DFT results

the reaction Al(CH3CH(CH2)CH3)2(MeCp)* → Al(CH3CH(CH2)CH3)(MeCp)* + CH3CH(CH2)CH3* on Al-terminated D023-ZrAl3(110) by rev-vdW-DF2 => transition-state Al–C bond length for the bond being broken 2.49 Å, ν$_{imag}$ of the transition state (magnitude, slab frozen) 103 1/cm, net atomic Bader charges summed over the adsorbate in the transition state -0.94 e, ZPE correction to E$_a$,fwd -0.01 eV